Calculations on SrLaCuFeO₅ [#9] with r2SCAN+U yield a magnetic moment of 0.00 μ_B/atom.

Calculations on Ge₃N₄ [#164] with r²SCAN yield a magnetic moment of 0.00 μ_B/atom.

With r2SCAN+rVV10, we obtain for Rb3Mo2Cl9 [R3m] a magnetic moment of 0.00 μ_B/atom.

Calculations on Y₂MnTiO₆ [#14] with r2SCAN+U yield a magnetic moment of 0.00 μ_B/atom.

Calculations on Bi6Cd3Te2Cl8 [C2/m] with r2SCAN+rVV10 yield a magnetic moment of 0.00 μ_B/atom.

With GGA-PBE, we obtain for MgPd2Ga [Fm-3m] a magnetic moment of 0.00 μ_B/atom.

With HSE, we obtain for LiGe₂N₃ [#36] a magnetic moment of 0.00 μ_B/atom.

With r2SCAN+U, we obtain for CoFe₃V₂O₁₀ [#5] a magnetic moment of 0.00 μ_B/atom.